First-principles data

formula & space group & case & method & remark & result & experiment \\
\hline
CoAlPb & Pnma, #62 & - & optPBE-vdW & - & density of states within about 0.4 eV of the Fermi level 0.643 states/eV per atom & - \\
TiPd3SiGe & P-6m2, #187 & - & mBEEF & - & density of states within about 0.2 eV of the Fermi level 0.578 states/eV per atom & - \\
CrIr2Zn & P4/mmm, #123 & - & SOGGA & - & volume 13.0 Å³/atom & - \\
Zn2In2GaGe & P1, #1 & -0.8% equibiaxial strain in (001) & HSE & - & theoretical band gap 0.00 eV & - \\
NbMnIn & P63/mmc, #194 & - & MACE-MPA-0 (machine-learned potential) & - & lowest optical phonon at the zone centre (negative if imaginary) 26.47 cm⁻¹ & - \\
B2 FeSi & - & +0.5% equibiaxial strain in (111) & vdW-DF3-opt2 & doubtful: the k-mesh, or the interpolation on it, may be too coarse & density of states within about 0.2 eV of the Fermi level 0.367 states/eV per atom; mean Fermi velocity 1.710 10⁵ m/s & - \\
TaAl & Pm-3m & - & GGA-PBEsol & - & energy of formation 0.10 eV/atom & TaAl (phase not stated): formation enthalpy -19.2 kcal/mol (298 K) \\
Ta2Mo5 & C2/m & - & MACE-MPA-0 (machine-learned potential) & - & lowest optical phonon at the zone centre (negative if imaginary) 107.3 cm⁻¹ & - \\
Zn2VSe4 & I-4, #82 & +1.2% equibiaxial strain in (001) & HSE & - & largest spin moment on one atom 1.207 μB & - \\
Pb3HgSe4 & P4/mmm, #123 & - & BLYP & - & energy of formation -0.53 eV/atom & - \\
ordered Nb3In0.25Al0.75 & Pmmm, #47 & [010] axis strained uniaxially by -1.5% & vdW-DF-C09 & - & density of states within about 0.4 eV of the Fermi level 1.230 states/eV per atom & - \\
Sc3CAs & Cmcm, #63 & - & BEEF-vdW & - & energy of formation -0.88 eV/atom & - \\
MgCo2 & Fd-3m, #227 & - & r²SCAN & - & elastic constant C44 71.83 GPa; largest spin moment on one atom 1.772 μB; Poisson's ratio (Hill average) 0.295; longitudinal speed of sound in a polycrystal 5.917 km/s; transverse speed of sound in a polycrystal 3.192 km/s; elastic Debye temperature 448.7 K & - \\
MoV2C & Cmcm, #63 & - & rev-vdW-DF2 & - & density of states within about 0.2 eV of the Fermi level 0.514 states/eV per atom & - \\
GaAl4N2P3 & I-4m2, #119 & [001] axis strained uniaxially by +1% & PBE0 & - & theoretical smallest direct gap 1.208 eV & - \\
Y4Po3Te & Pm-3m & - & r²SCAN & - & energy of formation -1.23 eV/atom & - \\